Hf$_{2}$N$_{2}$Te (space group P6$_{3}$/mmc, no. 194) | r2SCAN+rVV10 | calculated bandgap energy: 0.00 eV
ordered MgS$_{0.2}$Se$_{0.2}$Te$_{0.6}$ (space group R3m, no. 160), +1.6% strain along [0001], no Poisson relaxation | PBEsol | calculated bandgap energy: 1.51 eV